DFT results

tetragonal GaN (No. 136), under an applied pressure of 12 GPa
functional: evGW@r2SCAN
theoretical band gap Eg: 3.97 eV
measured: GaN (P63mc) at ambient pressure: band gap = 3.39 eV (300 K)

Ti2MoGa (Fm-3m)
functional: HSE06
theoretical band gap Eg: 0.00 eV

orthorhombic Ta5Co (No. 65)
functional: PBEsol
net magnetization: 0.09 Bohr magnetons per atom

tetragonal SnSi3 (No. 115), under an applied pressure of 1 GPa
functional: r²SCAN
theoretical band gap Eg: 0.36 eV

tetragonal K2SrSnS4 (No. 121)
functional: r2SCAN+D3(BJ)
electron effective mass: 0.44 m₀

cubic HfRu2In (No. 225)
functional: PBEsol
formation enthalpy: -0.39 eV atom⁻¹

tetragonal CsAgTe (No. 129)
functional: PET-OMAD-S (machine-learned potential)
G_VRH: 9.25 GPa
VRH Young's modulus: 23.91 GPa
C11: 40.32 GPa
C12: 8.71 GPa
C13: 12.48 GPa
C33: 26.22 GPa

tetragonal Rb2TaSCl5 (No. 107)
functional: PBEsol
average volume per atom: 27.8 Å³/atom

diamond cubic Sn, +1.6% strain along the [001] axis, no transverse cell relaxation
functional: HSE06
theoretical band gap Eg: 0.00 eV
measured: unstrained Sn (α, Fd-3m): band gap = 0.0 eV (0 K)

orthorhombic Zr2Nb2CoIrSi4 (No. 21)
functional: HSE12s
DOS within ~0.2 eV of EF: 0.407 states/eV per atom
spin polarization ratio near the Fermi energy: 2.32 %
largest on-site spin moment: 2.035 Bohr magnetons

FeSi-type RuSi, -1% [110] uniaxial strain
functional: PET-MAD-S 1.6 (machine-learned potential)
lowest q = 0 optical phonon frequency ν_opt (minus sign if imaginary): 135.0 1/cm

rhombohedral Na3CrH6 (No. 148)
functional: LDA
largest on-site spin moment: 2.646 Bohr magnetons

orthorhombic Sr2CdSb2 (No. 36), +0.5% [001] uniaxial strain
functional: r²SCAN
theoretical band gap Eg: 1.06 eV

tetragonal Cu2InAlSe4 (No. 82)
functional: PET-OMAD-S (machine-learned potential)
C44: 32.73 GPa
Voigt-Reuss-Hill Poisson ratio ν_VRH: 0.343
polycrystalline longitudinal sound velocity: 4.209 km s⁻¹
polycrystalline transverse sound velocity: 2.060 km s⁻¹
θD^el: 243.4 K

tetragonal LaCuZnGa2 (No. 119)
functional: PBEsol
DOS within ~0.2 eV of EF: 0.394 states/eV per atom
G_VRH: 47.14 GPa
VRH Young's modulus: 120.4 GPa
C11: 164.1 GPa
C12: 38.40 GPa
C13: 68.88 GPa

tetragonal K2SeCl4 (No. 139)
functional: PBE0
theoretical min. direct gap: 4.267 eV
G_VRH: 6.16 GPa
VRH Young's modulus: 15.68 GPa
C11: 25.67 GPa
C12: 5.44 GPa
C13: 5.16 GPa

tetragonal Pt3IrSi2 (No. 115)
functional: LDA
DOS within ~0.2 eV of EF: 0.149 states/eV per atom

Cd2SnGeP4 (I-4)
functional: PBEsol
C13: 55.23 GPa
C33: 94.36 GPa
C44: 44.72 GPa
Voigt-Reuss-Hill Poisson ratio ν_VRH: 0.293
polycrystalline longitudinal sound velocity: 4.880 km s⁻¹
polycrystalline transverse sound velocity: 2.642 km s⁻¹

monoclinic TiMo5 (No. 12)
functional: LDA
DOS within ~0.2 eV of EF: 0.562 states/eV per atom

orthorhombic Sr2Ni3 (No. 71)
functional: PET-OMat-S (machine-learned potential)
lowest q = 0 optical phonon frequency ν_opt (minus sign if imaginary): 90.98 1/cm

rhombohedral CdZn3Se2Te2 (No. 160)
functional: N12
remark: without LO-TO splitting
top zone-centre optical mode: 223 1/cm

monoclinic MoWGe2Si2 (No. 12)
functional: PBEsol
B0: 205 GPa

Na2HgCl4 (Cmmm)
functional: SCAN
average volume per atom: 24.7 Å³/atom

orthorhombic CoNi2 (No. 69)
functional: PBEsol
DOS within ~0.4 eV of EF: 1.150 states/eV per atom
spin polarization ratio near the Fermi energy: -63.14 %
largest on-site spin moment: 1.701 Bohr magnetons